First-principles data

Sr4SbNbS8 (space group C2/m) by DFT-PBE => mean distance from the Sr site to its 9 nearest neighbours 3.368 Å